Simulation summary

We ran SevenNet-l3i5 (machine-learned potential) on CuPtIr₂ (space group #123) and found that its B0 is 262 GPa. We ran DFT (PBEsol) on Al₃PAs₂ (space group #119) and found that its B0 is 77 GPa.